Computed values

[HSE06+SOC] G-La2Si2O7 in P21/c, holes (remark: The holes are so heavy that they may hop rather than move in bands, which the calculation assumes): maximum power factor per unit relaxation time (PF/τ) at room temperature = 6.5 ×10¹⁰ W/(m K² s), maximum power factor per unit relaxation time (PF/τ) at 600 K = 6.5 ×10¹⁰ W/(m K² s), maximum power factor per unit relaxation time (PF/τ) at 900 K = 7.4 ×10¹⁰ W/(m K² s)
[r2SCAN+SOC] YAg(CO3)2 in No. 15, p-type carriers (remark: The holes are so heavy that they may hop rather than move in bands, which the calculation assumes): maximum power factor per unit relaxation time (PF/τ) at room temperature = 5.1 ×10¹⁰ W/(m K² s), maximum power factor per unit relaxation time (PF/τ) at 600 K = 4.3 ×10¹⁰ W/(m K² s), maximum power factor per unit relaxation time (PF/τ) at 900 K = 3.4 ×10¹⁰ W/(m K² s)